First-principles data

Q: What does HSE06 give for the Feᵢ defect in tetragonal MgZnSe₂ (magnesium zinc selenide) (P4̄m2, No. 115) (ordered phase of the alloy)?
A: The Fe–Se nearest-neighbour bond length for charge +1 is 2.40 angstrom.